We ran DFT (r2SCAN) on orthorhombic AuLa (Cmcm, no. 63) (remark: without LO-TO splitting) and found that its top optical phonon is 121 cm-1.
When monoclinic FeRbS2 (C2/c, no. 15) is calculated with r²SCAN+rVV10 (remark: without LO-TO splitting), the top optical phonon is 392 cm-1.
When PdP3O9 (P-1) is calculated with DFT (r2SCAN) (remark: without LO-TO splitting), the top optical phonon is 1240 cm-1.
When triclinic GaCu2Ba2F12 (P-1, no. 2) is calculated with DFT (r2SCAN) (remark: without LO-TO splitting), the top optical phonon is 569 cm-1.
When K2NiF4-type NiLa2O4 is calculated with PBEsol+U (remark: without LO-TO splitting), the top optical phonon is 680 cm-1.
We ran DFT (r2SCAN) on rhombohedral ZrZnLa2O6 (R-3, no. 148) (remark: has imaginary modes; without LO-TO splitting) and found that its top optical phonon is 700 cm-1.
When orthorhombic VGaMgO4 (Imma, no. 74) is calculated with r²SCAN+U (remark: has imaginary modes; without LO-TO splitting), the top optical phonon is 723 cm-1.
When Ca3MnN4 (Pnma) is calculated with DFT (r2SCAN) (remark: without LO-TO splitting), the top optical phonon is 848 cm-1.